Calculated properties

When a neutral Rb vacancy in RbAlS2 (C2) (32-atom cell) is calculated with HSEsol (remark: doubtful), the total magnetization of the cell is 1 μ_B. When the neutral hydrogen vacancy in Rb2KTeH (P4/mmm, no. 123) (simulation box of 40 atoms) is calculated with LDA, the total magnetization of the cell is 0.999 μ_B and the maximum local spin moment is 0.020 μ_B. When lead incorporated on the aluminum sublattice in GaAlS2Se (Cm, no. 8) (1 in every 6 substituted) is calculated with PBEsol (remark: doubtful), the total magnetization of the cell is 0.213 μ_B and the maximum local spin moment is 0.044 μ_B. We ran BEEF-vdW on vanadium incorporated on the chromium sublattice in Rb2NaCrCl6 (Fm-3m, no. 225) (1 in every 4 substituted) and found that its total magnetization of the cell is 11 μ_B and its maximum local spin moment is 2.839 μ_B.